First-principles data

We ran r2SCAN+SOC on Ir2ZnGa [I4/mmm] and found that its theoretical energy gap is 0.00 eV.

When HfTiCu4Al2 [P-6m2] is calculated with HSE06 (remark: doubtful: it includes the strain energy of another functional's geometry), the E_form is -0.28 eV/atom.